Calculated properties

## monoclinic CaCd2Sb2 (C2/m)
HSE06@PBE results
theoretical band gap: 0.7 eV

## Co2AgAl (Fmmm)
EAM (force field) results
volume: 14 Å³/atom

## rhombohedral AlPSi (R3m)
GGA-PBEsol results
theoretical smallest valence-to-conduction band gap at the same k-point: 1.781 eV

## triclinic Lu3S8Sc (P1)
r²SCAN results
density ρ: 5.412 g/cm3
mean nearest-neighbor separation: 2.451 Å
cell parameter a: 4.804 Å
b lattice parameter: 7.535 Å
c: 8.236 Å
average nearest-neighbor distance at the 7-coordinate Sc site: 2.686 Å

## Pd2CuAs (Fm-3m)
HISS+SOC results
volume: 14 Å³/atom

## cubic RhW3 (Fm-3m)
HISS results
theoretical band gap: 0.0 eV

## orthorhombic Al3AsInP3 (Pmm2), +1.5% equibiaxial strain in (001)
GGA-PBEsol results
lowest zone-center optical phonon frequency (negative if imaginary): 71.51 cm^-1
average ε∞: 9.290
orientationally averaged refractive index in the long-wavelength limit: 3.048

## tetragonal BrI4K5 (I4/mmm)
GGA-PBEsol results
remark: without LO-TO splitting
highest phonon wavenumber at q = 0 (without LO–TO splitting): 137 cm^-1

## hexagonal BaMgSe2 (P6_3/mmc)
GGA-PBEsol results
Debye characteristic temperature from elastic data: 243.5 K

## Al2AsSb (Pmm2)
GGA-PBEsol results
polycrystalline longitudinal elastic wave velocity vl: 5.136 km/s
transverse elastic wave velocity in the polycrystal: 2.881 km/s
Debye characteristic temperature from elastic data: 322.3 K

## TiGaB (P-6m2), +1% biaxial strain in the (0001) plane
r²SCAN results
DOS within ~0.2 eV of EF: 0.154 states/eV per atom
mean Fermi velocity ⟨vF⟩: 3.224 10⁵ m/s
strain-induced change in total energy: 3.409 meV atom⁻¹
average in-plane normal stress (+ tensile, − compressive): 4.314 GPa

## cubic AuNb6Ru (Pm-3)
HSE03 results
theoretical band gap: 0.0 eV